Relaxed structures from a DFT study of Au at the Σ9 (221)[1-10] symmetric tilt grain boundary in bcc Mo

They can include metastable forms and reference structures, such as a clean host or a free molecule. Learned potentials proposed many of the starting structures, and made any amorphous part.

A periodic cell (AuMo143), relaxed in r2SCAN with the first 21 atoms held:
144
Lattice="6.6838 6.6838 0 -6.6838 6.6838 0 0 0 25.7116" pbc="T T T"
Mo -2.228 5.874 0.525
Mo 2.228 5.874 0.525
Mo 0 12.558 0.525
Mo 0 4.36 0.55
Mo -2.228 11.044 0.55
Mo 2.228 11.044 0.55
Mo -2.228 2.847 0.97
Mo 2.228 2.847 0.97
Mo 0 9.531 0.97
Mo 0 1.44 1.784
Mo -2.228 8.124 1.784
Mo 2.228 8.124 1.784
Mo -2.228 5.255 23.908
Mo 2.228 5.255 23.908
Mo 0 11.939 23.908
Mo -4.456 6.87 24.622
Mo 0 6.87 24.622
Mo 4.456 6.87 24.622
Mo 0 1.664 24.924
Mo -2.228 8.348 24.924
Mo 2.228 8.348 24.924
Mo -4.455 6.612 2.276
Mo 0 6.613 2.276
Mo 4.455 6.612 2.277
Mo -2.227 5.048 2.838
Mo 2.228 5.049 2.838
Mo 0 11.732 2.838
Mo -2.226 10.285 3.246
Mo 2.227 10.284 3.247
Mo 0.001 3.601 3.251
Mo -4.457 8.805 3.804
Mo 0 8.803 3.803
Mo 4.457 8.805 3.804
Mo 0 0.651 4.361
Mo -2.229 7.334 4.365
Mo 2.228 7.334 4.365
Mo -4.456 5.833 4.875
Mo 0 5.831 4.874
Mo 4.458 5.833 4.874
Mo -2.232 4.341 5.389
Mo 2.231 4.34 5.39
Mo -0.001 11.022 5.389
Mo 0 2.859 5.922
Mo -2.231 9.54 5.917
Mo 2.231 9.541 5.917
Mo -4.462 8.058 6.438
Mo 0 8.052 6.438
Mo 4.46 8.059 6.438
Mo -2.234 6.564 6.973
Mo 2.234 6.564 6.973
Mo 0 13.254 6.965
Mo -4.463 5.082 7.507
Mo 0.001 5.081 7.496
Mo 4.466 5.083 7.507
Mo -2.239 3.597 8.024
Mo 2.239 3.596 8.024
Mo 0 10.268 8.003
Mo 0 2.126 8.533
Mo -2.24 8.792 8.517
Mo 2.24 8.792 8.517
Mo 0.001 7.267 9.05
Mo -4.462 7.308 9.082
Mo 4.463 7.308 9.082
Mo -2.242 5.819 9.592
Mo 2.242 5.819 9.593
Mo 0 12.534 9.572
Mo 0.001 4.349 10.17
Mo -2.184 11.033 10.162
Mo 2.183 11.033 10.163
Mo -2.247 2.876 10.636
Mo 2.246 2.875 10.637
Mo 0 9.45 10.55
Mo 0.001 1.491 11.043
Mo -2.214 8.121 11.042
Mo 2.217 8.123 11.043
Mo -4.429 6.546 11.766
Mo 0 6.482 11.764
Mo 4.43 6.55 11.763
Mo -2.263 5.037 12.086
Mo 2.264 5.037 12.086
Au -0.002 11.555 12.13
Mo -0.001 0.781 13.333
Mo -2.226 2.325 13.41
Mo 2.225 2.324 13.411
Mo -2.216 7.481 13.376
Mo 2.215 7.48 13.376
Mo 0 8.969 13.367
Mo -0.002 3.825 13.817
Mo -2.238 10.496 13.847
Mo 2.235 10.496 13.849
Mo -2.232 5.233 14.657
Mo 2.23 5.233 14.657
Mo -0.001 11.925 14.7
Mo -4.455 6.746 15.133
Mo 4.454 6.748 15.133
Mo -0.001 6.761 15.14
Mo -0.001 1.618 15.657
Mo -2.228 8.319 15.692
Mo 2.226 8.319 15.692
Mo -2.223 3.069 16.105
Mo 2.222 3.069 16.105
Mo -0.001 9.765 16.119
Mo -0.001 4.549 16.663
Mo -4.455 4.558 16.67
Mo 4.453 4.558 16.67
Mo -2.228 6.027 17.228
Mo 2.224 6.027 17.228
Mo -0.002 12.729 17.247
Mo -4.458 7.531 17.731
Mo 0 7.53 17.738
Mo 4.456 7.532 17.731
Mo -0.002 2.343 18.248
Mo -2.231 9.023 18.25
Mo 2.228 9.024 18.25
Mo -2.228 3.823 18.779
Mo 2.226 3.822 18.779
Mo 0 10.509 18.781
Mo -4.457 5.309 19.303
Mo -0.002 5.308 19.299
Mo 4.453 5.308 19.304
Mo -0.001 0.115 19.835
Mo -2.23 6.801 19.836
Mo 2.229 6.8 19.836
Mo -4.455 8.283 20.36
Mo 0 8.282 20.359
Mo 4.455 8.283 20.359
Mo -0.001 3.092 20.869
Mo -2.229 9.777 20.872
Mo 2.227 9.777 20.872
Mo -2.227 4.568 21.392
Mo 2.226 4.569 21.392
Mo -0.001 11.253 21.394
Mo -4.457 6.068 21.937
Mo -0.001 6.067 21.936
Mo 4.455 6.067 21.937
Mo -0.001 0.863 22.45
Mo -2.229 7.545 22.45
Mo 2.227 7.546 22.449
Mo -2.228 2.342 23.01
Mo 2.227 2.342 23.011
Mo -0.001 9.025 23.012
Mo -0.001 3.827 23.498
Mo -2.23 10.51 23.496
Mo 2.228 10.511 23.497

A periodic cell (AuMo143), relaxed in r2SCAN with the first 21 atoms held:
144
Lattice="6.6838 6.6838 0 -6.6838 6.6838 0 0 0 25.7116" pbc="T T T"
Mo -2.228 5.874 0.525
Mo 2.228 5.874 0.525
Mo 0 12.558 0.525
Mo 0 4.36 0.55
Mo -2.228 11.044 0.55
Mo 2.228 11.044 0.55
Mo -2.228 2.847 0.97
Mo 2.228 2.847 0.97
Mo 0 9.531 0.97
Mo 0 1.44 1.784
Mo -2.228 8.124 1.784
Mo 2.228 8.124 1.784
Mo -2.228 5.255 23.908
Mo 2.228 5.255 23.908
Mo 0 11.939 23.908
Mo -4.456 6.87 24.622
Mo 0 6.87 24.622
Mo 4.456 6.87 24.622
Mo 0 1.664 24.924
Mo -2.228 8.348 24.924
Mo 2.228 8.348 24.924
Mo -4.455 6.611 2.276
Mo 0 6.611 2.275
Mo 4.457 6.61 2.275
Mo -2.228 5.046 2.836
Mo 2.228 5.045 2.836
Mo 0.001 11.729 2.836
Mo 0 3.598 3.247
Mo -2.227 10.281 3.246
Mo 2.228 10.282 3.245
Mo -4.455 8.8 3.804
Mo -0.001 8.8 3.803
Mo 4.458 8.8 3.802
Mo 0.001 0.646 4.364
Mo -2.228 7.33 4.364
Mo 2.228 7.331 4.362
Mo -4.456 5.828 4.872
Mo 0 5.826 4.873
Mo 4.456 5.826 4.873
Mo -2.228 4.335 5.384
Mo 2.228 4.335 5.386
Mo 0 11.02 5.384
Mo -0.001 2.851 5.916
Mo -2.226 9.535 5.916
Mo 2.229 9.534 5.915
Mo -0.003 8.049 6.432
Mo 4.459 8.049 6.433
Mo -4.456 8.055 6.437
Mo -2.229 6.558 6.967
Mo 2.228 6.555 6.967
Mo 0.003 13.242 6.968
Mo -4.454 5.082 7.499
Mo 0.001 5.076 7.493
Mo 4.458 5.076 7.494
Mo -2.228 3.586 8.014
Mo 2.229 3.585 8.012
Mo 0.002 10.269 8.013
Mo -0.002 2.106 8.527
Mo -2.224 8.79 8.527
Mo 2.229 8.805 8.489
Mo -4.455 7.288 9.069
Mo -0.01 7.285 9.062
Mo 4.469 7.285 9.063
Mo -2.222 5.814 9.593
Mo 2.228 5.823 9.579
Mo -0.004 12.498 9.592
Mo 0.001 4.341 10.154
Mo -2.227 11.025 10.153
Mo 2.229 11.027 10.17
Mo -2.236 2.845 10.637
Mo 2.229 2.839 10.62
Mo 0.009 9.528 10.638
Mo 2.23 8.095 10.914
Mo 0.004 1.424 11.04
Mo -2.227 8.106 11.04
Mo -4.455 6.495 11.754
Mo 0.029 6.491 11.768
Mo 4.429 6.493 11.766
Mo -2.202 5.034 12.081
Mo 2.231 4.971 12.092
Mo -0.023 11.718 12.08
Au 2.229 7.468 13.347
Mo -0.007 0.811 13.377
Mo 2.229 2.316 13.404
Mo -2.153 2.353 13.409
Mo -2.219 7.496 13.378
Mo -0.074 9.037 13.409
Mo -0.002 3.839 13.838
Mo -2.227 10.522 13.839
Mo 2.228 10.488 13.873
Mo -2.232 5.248 14.661
Mo 2.225 5.176 14.667
Mo 0.001 11.932 14.66
Mo -4.456 6.753 15.139
Mo 0.046 6.767 15.127
Mo 4.41 6.766 15.127
Mo -0.001 1.626 15.701
Mo -2.229 8.31 15.702
Mo 2.226 8.34 15.747
Mo -2.232 3.075 16.115
Mo 2.227 3.057 16.138
Mo 0.002 9.759 16.115
Mo -4.457 4.568 16.67
Mo -0.007 4.564 16.669
Mo 4.461 4.564 16.669
Mo -2.22 6.035 17.226
Mo 2.226 6.037 17.24
Mo -0.011 12.719 17.225
Mo -4.457 7.529 17.741
Mo 0 7.531 17.734
Mo 4.454 7.53 17.734
Mo -0.003 2.341 18.255
Mo -2.228 9.026 18.256
Mo 2.227 9.035 18.28
Mo -2.23 3.827 18.785
Mo 2.227 3.827 18.778
Mo 0 10.511 18.785
Mo -4.457 5.315 19.299
Mo -0.005 5.309 19.306
Mo 4.457 5.31 19.306
Mo -0.004 0.12 19.838
Mo -2.226 6.804 19.838
Mo 2.227 6.799 19.837
Mo -4.456 8.285 20.363
Mo -0.002 8.283 20.363
Mo 4.458 8.284 20.363
Mo 0.001 3.095 20.876
Mo -2.23 9.78 20.876
Mo 2.227 9.777 20.878
Mo -2.23 4.571 21.395
Mo 2.227 4.571 21.394
Mo 0.001 11.254 21.394
Mo -4.457 6.07 21.937
Mo 0 6.069 21.941
Mo 4.455 6.069 21.94
Mo 0 0.862 22.452
Mo -2.229 7.546 22.452
Mo 2.228 7.548 22.451
Mo -2.227 2.344 23.013
Mo 2.227 2.344 23.017
Mo -0.001 9.028 23.015
Mo -0.002 3.828 23.498
Mo -2.229 10.512 23.498
Mo 2.227 10.512 23.499

A periodic cell (AuMo143), relaxed in r2SCAN with the first 21 atoms held:
144
Lattice="6.6838 6.6838 0 -6.6838 6.6838 0 0 0 25.7116" pbc="T T T"
Mo -2.228 5.874 0.525
Mo 2.228 5.874 0.525
Mo 0 12.558 0.525
Mo 0 4.36 0.55
Mo -2.228 11.044 0.55
Mo 2.228 11.044 0.55
Mo -2.228 2.847 0.97
Mo 2.228 2.847 0.97
Mo 0 9.531 0.97
Mo 0 1.44 1.784
Mo -2.228 8.124 1.784
Mo 2.228 8.124 1.784
Mo -2.228 5.255 23.908
Mo 2.228 5.255 23.908
Mo 0 11.939 23.908
Mo -4.456 6.87 24.622
Mo 0 6.87 24.622
Mo 4.456 6.87 24.622
Mo 0 1.664 24.924
Mo -2.228 8.348 24.924
Mo 2.228 8.348 24.924
Mo -4.457 6.631 2.279
Mo -0.001 6.632 2.279
Mo 4.455 6.633 2.278
Mo -2.23 5.073 2.844
Mo 2.229 5.075 2.844
Mo 0 11.758 2.844
Mo 0.001 3.626 3.243
Mo -2.229 10.31 3.244
Mo 2.229 10.309 3.246
Mo -4.457 8.838 3.804
Mo 0 8.837 3.805
Mo 4.457 8.837 3.804
Mo -0.001 0.694 4.364
Mo -2.228 7.376 4.364
Mo 2.226 7.375 4.363
Mo -4.457 5.877 4.877
Mo 0 5.875 4.876
Mo 4.457 5.877 4.876
Mo -2.226 4.39 5.388
Mo 2.224 4.39 5.388
Mo -0.001 11.072 5.384
Mo -0.001 2.911 5.923
Mo -2.23 9.595 5.918
Mo 2.228 9.596 5.919
Mo -4.454 8.121 6.44
Mo -0.002 8.117 6.442
Mo 4.451 8.121 6.44
Mo -2.229 6.631 6.968
Mo 2.227 6.631 6.967
Mo -0.001 13.318 6.97
Mo -4.459 5.149 7.491
Mo 0 5.15 7.496
Mo 4.46 5.15 7.492
Mo -2.23 3.666 8.019
Mo 2.229 3.667 8.019
Mo -0.002 10.354 8.013
Mo -0.001 2.198 8.546
Mo -2.23 8.878 8.547
Mo 2.228 8.877 8.547
Mo -4.454 7.389 9.065
Mo -0.001 7.387 9.066
Mo 4.452 7.388 9.066
Mo -2.226 5.892 9.573
Mo 2.224 5.891 9.573
Mo 0 12.604 9.566
Mo -2.224 11.116 10.127
Mo 2.222 11.117 10.125
Mo -0.002 4.42 10.153
Mo -2.225 2.95 10.68
Mo 2.221 2.95 10.681
Mo -0.001 9.653 10.676
Mo -0.001 1.519 11.121
Mo -2.219 8.204 11.084
Mo 2.217 8.205 11.084
Mo -4.445 6.645 11.676
Mo -0.002 6.629 11.694
Mo 4.442 6.644 11.677
Mo -2.242 5.129 12.093
Mo 2.238 5.13 12.094
Mo 0 11.834 12.088
Mo -2.237 10.45 12.962
Mo 2.236 10.45 12.962
Mo -2.219 2.291 13.392
Mo 2.218 2.289 13.391
Mo -2.214 7.446 13.42
Mo 2.211 7.448 13.419
Mo -0.001 8.96 13.42
Mo -0.002 0.752 13.452
Mo 0.001 3.796 13.736
Mo -2.26 5.141 14.669
Mo 2.264 5.142 14.669
Au 0.002 11.605 14.668
Mo 0.001 6.636 15.092
Mo -4.46 6.668 15.066
Mo 4.46 6.666 15.065
Mo 0 1.603 15.724
Mo -2.232 8.246 15.731
Mo 2.23 8.246 15.731
Mo -2.244 3.01 16.121
Mo 2.244 3.01 16.121
Mo 0 9.55 16.248
Mo 0.001 4.493 16.641
Mo -2.19 11.164 16.635
Mo 2.192 11.163 16.636
Mo -2.244 5.965 17.206
Mo 2.244 5.965 17.206
Mo -0.001 12.67 17.23
Mo -4.467 7.466 17.719
Mo 4.467 7.466 17.718
Mo 0 7.424 17.758
Mo 0 2.289 18.25
Mo -2.246 8.952 18.274
Mo 2.245 8.952 18.275
Mo -2.234 3.764 18.769
Mo 2.236 3.764 18.769
Mo 0.001 10.438 18.792
Mo -4.461 5.254 19.285
Mo 0 5.252 19.297
Mo 4.46 5.253 19.286
Mo -0.001 0.064 19.835
Mo -2.235 6.746 19.831
Mo 2.235 6.746 19.831
Mo -4.464 8.236 20.357
Mo 0 8.232 20.36
Mo 4.465 8.236 20.358
Mo 0 3.054 20.867
Mo -2.231 9.737 20.871
Mo 2.231 9.737 20.87
Mo -2.233 4.532 21.387
Mo 2.232 4.532 21.387
Mo -0.001 11.215 21.386
Mo -4.458 6.039 21.937
Mo 0 6.036 21.938
Mo 4.457 6.039 21.937
Mo 0 0.838 22.447
Mo -2.229 7.519 22.443
Mo 2.229 7.52 22.443
Mo -2.228 2.325 23.01
Mo 2.227 2.325 23.011
Mo 0 9.006 23.012
Mo -0.001 3.815 23.492
Mo -2.227 10.497 23.497
Mo 2.225 10.498 23.497

A periodic cell (AuMo143), relaxed in r2SCAN with the first 21 atoms held:
144
Lattice="6.6838 6.6838 0 -6.6838 6.6838 0 0 0 25.7116" pbc="T T T"
Mo -2.228 5.874 0.525
Mo 2.228 5.874 0.525
Mo 0 12.558 0.525
Mo 0 4.36 0.55
Mo -2.228 11.044 0.55
Mo 2.228 11.044 0.55
Mo -2.228 2.847 0.97
Mo 2.228 2.847 0.97
Mo 0 9.531 0.97
Mo 0 1.44 1.784
Mo -2.228 8.124 1.784
Mo 2.228 8.124 1.784
Mo -2.228 5.255 23.908
Mo 2.228 5.255 23.908
Mo 0 11.939 23.908
Mo -4.456 6.87 24.622
Mo 0 6.87 24.622
Mo 4.456 6.87 24.622
Mo 0 1.664 24.924
Mo -2.228 8.348 24.924
Mo 2.228 8.348 24.924
Mo -4.455 6.595 2.279
Mo 0.001 6.594 2.27
Mo 4.456 6.594 2.272
Mo -2.229 5.024 2.833
Mo 2.228 5.019 2.831
Mo 0.001 11.708 2.833
Mo 2.227 10.26 3.247
Mo -0.002 3.576 3.253
Mo -2.227 10.259 3.253
Mo -4.456 8.768 3.803
Mo -0.001 8.77 3.803
Mo 4.458 8.77 3.802
Mo -0.002 0.609 4.364
Mo -2.226 7.293 4.365
Mo 2.227 7.291 4.363
Mo -4.456 5.791 4.879
Mo -0.003 5.785 4.872
Mo 4.458 5.785 4.872
Mo -2.234 4.29 5.384
Mo 2.227 4.288 5.385
Mo 0.003 10.975 5.385
Mo 0 2.8 5.921
Mo -2.228 9.484 5.921
Mo 2.228 9.493 5.895
Mo -4.458 7.99 6.438
Mo -0.006 7.994 6.435
Mo 4.46 7.994 6.435
Mo -2.222 6.495 6.982
Mo 2.227 6.493 6.952
Mo -0.008 13.18 6.981
Mo -4.456 5.023 7.511
Mo -0.016 5.01 7.491
Mo 4.472 5.01 7.492
Mo -2.23 3.516 8.03
Mo 2.228 3.493 8.006
Mo 0.001 10.2 8.03
Mo 2.228 8.756 8.415
Mo -0.015 2.034 8.522
Mo -2.215 8.718 8.521
Mo -4.456 7.2 9.087
Mo 0.023 7.209 9.081
Mo 4.431 7.209 9.081
Mo 2.227 5.628 9.506
Mo -2.215 5.746 9.61
Mo -0.015 12.43 9.61
Mo -0.012 4.249 10.189
Mo -2.216 10.933 10.19
Mo 2.228 10.934 10.174
Mo 2.227 2.745 10.607
Mo -2.225 2.753 10.659
Mo -0.007 9.438 10.659
Au 2.225 7.847 10.878
Mo -0.011 1.368 11.002
Mo -2.22 8.053 11.002
Mo -4.453 6.43 11.839
Mo 2.229 4.921 12.007
Mo -2.249 4.923 12.075
Mo 0.025 11.609 12.076
Mo 0 6.31 12.233
Mo 4.458 6.311 12.23
Mo -2.211 7.576 13.35
Mo -0.005 0.891 13.351
Mo 2.231 2.411 13.423
Mo 2.233 7.716 13.367
Mo -2.208 2.466 13.513
Mo -0.011 9.152 13.512
Mo -0.001 3.93 13.874
Mo -2.224 10.615 13.87
Mo 2.231 10.639 13.887
Mo -2.218 5.377 14.637
Mo 2.231 5.402 14.568
Mo -0.006 12.061 14.638
Mo -4.452 6.836 15.146
Mo 4.45 6.849 15.149
Mo 0.012 6.85 15.149
Mo 0.013 1.707 15.696
Mo -2.237 8.391 15.695
Mo 2.23 8.389 15.713
Mo -2.219 3.169 16.125
Mo 2.23 3.168 16.095
Mo -0.004 9.853 16.125
Mo -4.454 4.642 16.68
Mo 0.014 4.644 16.663
Mo 4.445 4.644 16.664
Mo -2.224 6.111 17.232
Mo 2.229 6.108 17.224
Mo -0.001 12.796 17.232
Mo -4.454 7.604 17.744
Mo 0.002 7.606 17.743
Mo 4.457 7.607 17.743
Mo 0.004 2.407 18.256
Mo -2.23 9.091 18.256
Mo 2.229 9.096 18.268
Mo -2.221 3.889 18.787
Mo 2.23 3.885 18.783
Mo -0.005 10.573 18.787
Mo -4.456 5.369 19.308
Mo 0.003 5.364 19.303
Mo 4.454 5.364 19.303
Mo 0.002 0.17 19.841
Mo 2.229 6.85 19.839
Mo -2.229 6.853 19.842
Mo -4.455 8.33 20.363
Mo 0 8.326 20.365
Mo 4.458 8.327 20.365
Mo 0.002 3.134 20.878
Mo -2.228 9.818 20.878
Mo 2.228 9.818 20.876
Mo -2.227 4.603 21.391
Mo 2.228 4.604 21.39
Mo -0.001 11.287 21.391
Mo -4.456 6.095 21.942
Mo 0 6.096 21.941
Mo 4.456 6.097 21.941
Mo 0.001 0.884 22.453
Mo -2.228 7.568 22.452
Mo 2.228 7.569 22.453
Mo -2.228 2.362 23.013
Mo 2.228 2.361 23.014
Mo 0.001 9.046 23.013
Mo -0.001 3.839 23.497
Mo -2.229 10.523 23.497
Mo 2.228 10.523 23.497

A periodic cell (AuMo143), relaxed in r2SCAN with the first 21 atoms held:
144
Lattice="6.6838 6.6838 0 -6.6838 6.6838 0 0 0 25.7116" pbc="T T T"
Mo -2.228 5.874 0.525
Mo 2.228 5.874 0.525
Mo 0 12.558 0.525
Mo 0 4.36 0.55
Mo -2.228 11.044 0.55
Mo 2.228 11.044 0.55
Mo -2.228 2.847 0.97
Mo 2.228 2.847 0.97
Mo 0 9.531 0.97
Mo 0 1.44 1.784
Mo -2.228 8.124 1.784
Mo 2.228 8.124 1.784
Mo -2.228 5.255 23.908
Mo 2.228 5.255 23.908
Mo 0 11.939 23.908
Mo -4.456 6.87 24.622
Mo 0 6.87 24.622
Mo 4.456 6.87 24.622
Mo 0 1.664 24.924
Mo -2.228 8.348 24.924
Mo 2.228 8.348 24.924
Mo -4.455 6.613 2.277
Mo 0 6.614 2.276
Mo 4.456 6.613 2.276
Mo -2.228 5.049 2.836
Mo 2.228 5.049 2.837
Mo -0.001 11.733 2.837
Mo 0.001 3.602 3.248
Mo -2.228 10.285 3.248
Mo 2.228 10.286 3.248
Mo -4.456 8.804 3.804
Mo -0.001 8.805 3.804
Mo 4.457 8.805 3.803
Mo 0 0.651 4.364
Mo -2.229 7.335 4.364
Mo 2.227 7.336 4.363
Mo -4.456 5.833 4.871
Mo 0 5.834 4.873
Mo 4.455 5.834 4.874
Mo -2.229 4.343 5.389
Mo 2.227 4.343 5.388
Mo -0.001 11.027 5.389
Mo 0 2.859 5.917
Mo -2.229 9.543 5.917
Mo 2.228 9.543 5.914
Mo -4.457 8.06 6.437
Mo -0.002 8.061 6.435
Mo 4.456 8.061 6.435
Mo -2.229 6.571 6.97
Mo 2.228 6.57 6.971
Mo 0.001 13.255 6.97
Mo -4.455 5.087 7.502
Mo 0.003 5.086 7.496
Mo 4.453 5.087 7.496
Mo -2.225 3.597 8.007
Mo 2.227 3.596 8.012
Mo -0.003 10.28 8.006
Mo 0.003 2.119 8.533
Mo -2.232 8.804 8.533
Mo 2.228 8.805 8.522
Mo -4.456 7.311 9.069
Mo -0.003 7.309 9.068
Mo 4.459 7.309 9.069
Mo -2.221 5.827 9.586
Mo 2.228 5.833 9.589
Mo -0.007 12.511 9.586
Mo 2.228 11.033 10.135
Mo 0.005 4.357 10.15
Mo -2.233 11.042 10.15
Mo -2.219 2.863 10.626
Mo 2.227 2.875 10.645
Mo -0.011 9.548 10.625
Mo 2.228 8.118 11.038
Mo 0.002 1.445 11.062
Mo -2.228 8.129 11.062
Mo -4.456 6.534 11.694
Mo 0.001 6.521 11.735
Mo 4.456 6.52 11.737
Mo -2.22 5.025 12.055
Mo 2.228 5.058 12.079
Mo -0.008 11.709 12.053
Mo 0.026 0.758 13.383
Mo -2.17 2.261 13.387
Mo 2.228 2.308 13.407
Mo -2.253 7.439 13.383
Mo 2.228 7.544 13.385
Mo -0.06 8.945 13.385
Au 2.227 10.696 13.525
Mo 0.016 3.818 13.86
Mo -2.246 10.502 13.861
Mo 2.228 5.245 14.639
Mo -2.18 5.217 14.695
Mo -0.048 11.903 14.693
Mo -4.456 6.713 15.134
Mo 0.006 6.765 15.139
Mo 4.45 6.766 15.139
Mo 0.015 1.621 15.692
Mo -2.244 8.304 15.691
Mo 2.227 8.326 15.714
Mo -2.218 3.066 16.132
Mo 2.228 3.065 16.12
Mo -0.01 9.75 16.131
Mo -4.456 4.552 16.665
Mo 0.016 4.553 16.668
Mo 4.44 4.553 16.668
Mo -2.22 6.023 17.235
Mo 2.227 6.032 17.215
Mo -0.011 12.707 17.234
Mo -4.457 7.523 17.733
Mo -0.007 7.525 17.738
Mo 4.461 7.525 17.738
Mo 0 2.334 18.253
Mo -2.231 9.018 18.252
Mo 2.227 9.016 18.264
Mo -2.222 3.818 18.781
Mo 2.228 3.813 18.786
Mo -0.006 10.501 18.782
Mo -4.457 5.3 19.296
Mo 0.007 5.303 19.303
Mo 4.447 5.302 19.302
Mo 0 0.109 19.837
Mo -2.229 6.793 19.837
Mo 2.227 6.797 19.836
Mo -4.456 8.276 20.359
Mo -0.002 8.278 20.362
Mo 4.458 8.278 20.362
Mo -0.002 3.088 20.875
Mo -2.227 9.772 20.875
Mo 2.227 9.775 20.873
Mo -2.23 4.567 21.39
Mo 2.227 4.562 21.393
Mo 0.001 11.251 21.39
Mo -4.457 6.066 21.942
Mo 0 6.065 21.939
Mo 4.455 6.065 21.939
Mo -0.001 0.859 22.45
Mo -2.229 7.543 22.449
Mo 2.228 7.543 22.448
Mo -2.23 2.34 23.014
Mo 2.227 2.342 23.014
Mo 0.001 9.024 23.015
Mo -0.002 3.826 23.497
Mo -2.228 10.51 23.496
Mo 2.227 10.51 23.494

A periodic cell (AuMo143), relaxed in r2SCAN with the first 21 atoms held:
144
Lattice="6.6838 6.6838 0 -6.6838 6.6838 0 0 0 25.7116" pbc="T T T"
Mo -2.228 5.874 0.525
Mo 2.228 5.874 0.525
Mo 0 12.558 0.525
Mo 0 4.36 0.55
Mo -2.228 11.044 0.55
Mo 2.228 11.044 0.55
Mo -2.228 2.847 0.97
Mo 2.228 2.847 0.97
Mo 0 9.531 0.97
Mo 0 1.44 1.784
Mo -2.228 8.124 1.784
Mo 2.228 8.124 1.784
Mo -2.228 5.255 23.908
Mo 2.228 5.255 23.908
Mo 0 11.939 23.908
Mo -4.456 6.87 24.622
Mo 0 6.87 24.622
Mo 4.456 6.87 24.622
Mo 0 1.664 24.924
Mo -2.228 8.348 24.924
Mo 2.228 8.348 24.924
Mo -4.456 6.614 2.278
Mo 0.001 6.614 2.28
Mo 4.456 6.614 2.278
Mo -2.229 5.05 2.838
Mo 2.228 5.05 2.838
Mo -0.001 11.733 2.839
Mo 0.001 3.602 3.25
Mo -2.228 10.285 3.25
Mo 2.228 10.286 3.25
Mo -4.455 8.805 3.805
Mo 0 8.806 3.807
Mo 4.455 8.805 3.806
Mo -0.001 0.652 4.368
Mo -2.229 7.336 4.368
Mo 2.227 7.337 4.368
Mo -4.456 5.835 4.877
Mo 0 5.835 4.876
Mo 4.455 5.835 4.877
Mo -2.229 4.343 5.391
Mo 2.228 4.344 5.391
Mo -0.001 11.027 5.393
Mo 0 2.861 5.918
Mo -2.228 9.544 5.92
Mo 2.228 9.544 5.92
Mo -4.456 8.062 6.441
Mo -0.001 8.062 6.441
Mo 4.455 8.062 6.441
Mo -2.227 6.572 6.977
Mo 2.226 6.571 6.977
Mo 0 13.257 6.975
Mo -4.456 5.09 7.5
Mo 0 5.09 7.499
Mo 4.457 5.09 7.5
Mo -2.229 3.597 8.013
Mo 2.229 3.597 8.014
Mo 0.001 10.283 8.013
Mo 0 2.121 8.532
Mo -2.226 8.808 8.537
Mo 2.225 8.808 8.537
Mo -4.452 7.309 9.077
Mo 0 7.311 9.082
Mo 4.452 7.309 9.076
Mo -2.228 5.83 9.591
Mo 2.227 5.83 9.591
Mo 0 12.516 9.59
Mo 0 4.349 10.138
Mo -2.227 11.041 10.153
Mo 2.227 11.04 10.155
Mo -2.226 2.869 10.64
Mo 2.225 2.87 10.641
Mo -0.001 9.559 10.654
Mo 0 1.445 11.047
Mo -2.236 8.128 11.068
Mo 2.238 8.127 11.068
Mo 0 6.501 11.745
Mo 4.439 6.524 11.749
Mo -4.439 6.523 11.751
Mo -2.211 5.025 12.074
Mo 2.211 5.025 12.075
Mo 0 11.751 12.068
Mo 0 9.059 13.329
Mo -0.001 0.812 13.378
Mo -2.232 2.3 13.406
Mo 2.228 2.299 13.406
Mo -2.193 7.472 13.39
Mo 2.191 7.472 13.39
Mo -2.223 10.508 13.796
Mo 2.216 10.509 13.797
Mo -0.001 3.855 13.878
Mo -2.303 5.179 14.64
Mo 2.3 5.177 14.641
Mo -0.003 11.91 14.649
Au -0.001 6.76 15.007
Mo -4.456 6.733 15.14
Mo 4.453 6.733 15.141
Mo -0.002 1.609 15.698
Mo -2.285 8.338 15.702
Mo 2.283 8.337 15.702
Mo -2.226 3.06 16.129
Mo 2.223 3.06 16.129
Mo -0.001 9.71 16.075
Mo -4.47 4.547 16.666
Mo -0.003 4.506 16.656
Mo 4.466 4.547 16.667
Mo -2.2 6.031 17.203
Mo 2.194 6.031 17.204
Mo -0.003 12.686 17.224
Mo -4.462 7.517 17.737
Mo 4.46 7.517 17.738
Mo -0.002 7.539 17.764
Mo -0.001 2.317 18.257
Mo -2.229 9.016 18.254
Mo 2.225 9.015 18.254
Mo -2.231 3.816 18.773
Mo 2.227 3.815 18.773
Mo -0.001 10.502 18.778
Mo -4.449 5.302 19.29
Mo -0.002 5.297 19.302
Mo 4.444 5.303 19.29
Mo -0.001 0.102 19.84
Mo -2.23 6.789 19.829
Mo 2.228 6.79 19.829
Mo -4.459 8.274 20.358
Mo -0.001 8.274 20.361
Mo 4.458 8.274 20.358
Mo -0.002 3.088 20.87
Mo -2.228 9.768 20.87
Mo 2.226 9.769 20.87
Mo -2.23 4.563 21.39
Mo 2.227 4.563 21.391
Mo -0.002 11.244 21.386
Mo -4.455 6.062 21.938
Mo -0.001 6.064 21.931
Mo 4.454 6.061 21.938
Mo -0.001 0.856 22.449
Mo -2.228 7.542 22.445
Mo 2.227 7.542 22.445
Mo -2.23 2.339 23.012
Mo 2.228 2.339 23.012
Mo -0.001 9.025 23.019
Mo -0.001 3.825 23.496
Mo -2.229 10.509 23.495
Mo 2.227 10.509 23.495
